Calculated properties

compound, symmetry, case, theory, remark, result, lab value
Al1 Fe1 La2 O6, R-3, neutral missing O atom, r2SCAN+U, -, total magnetic moment change ΔM upon vacancy formation 2 μB, -
ordered W0.5Mo0.5Te2, Pmmn, -, r2SCAN+rVV10, -, vacuum level difference across the freestanding monolayer 0.00 eV, -
Ni5Si4, P21/m, "(11-3) surface, no spin", r2SCAN, -, γ_surf 1.87 J m-2, -
H1 S2 Ta1, P-62c, -, r2SCAN+rVV10, -, sliding barrier ΔE_slide 0.13 meV/Å²; interlayer slip barrier (harder-to-shear interface if there are two) 0.13 meV/Å², -
As4 Cs1 Pd6 Rh4 Zn4, P4/mmm, -, r2SCAN+rVV10, -, density ρ 8.93 g/cm³; decomposition energy ΔE_d (compound minus competing phases) 36 meV per atom; E_coh 4.23 eV atom⁻¹; total DOS at the Fermi energy 0.27 per eV per atom, -
ordered Ti3In0.5Ga0.5, Cmmm, -, r2SCAN, -, computed band gap 0.00 eV, -
As1 O6 Si1 Tl1, P312, (2-1-12) surface, band alignment in G0W0 (on r2SCAN's bands), about 0.5 eV less on a face of like energy, E_vac − E_VBM at the G0W0 level 9.55 eV; G0W0 electron affinity of the most stable surface 6.05 eV, -
O12 Sb5 Y3, I2_13, -, r2SCAN, -, ΔE_f -2.14 eV atom⁻¹, -
Al1 Mg1 Sb1 Te1, Pmn2_1, -, "r2SCAN+rVV10, at 300 K", -, "electron DOS mass 0.63 mₑ; m*_DOS,h 1.32 mₑ", -
O1 Sb3 Y4, I-42d, (100) surface, r2SCAN, -, γ_surf 0.71 J m-2, -
B2 Fe1 Rh5 Sm2, P4/mbm, (101) surface, r2SCAN, -, γ_surf 1.68 J m-2, -
Y4Al2O9, P21/c, -, r2SCAN, -, density ρ 4.51 g/cm³; decomposition energy ΔE_d (compound minus competing phases) 20 meV per atom; E_coh 6.98 eV atom⁻¹, "density 4.497 g/cm³ (ceramic, 99.5% dense, spark plasma sintered at 1800 C, Archimedes)"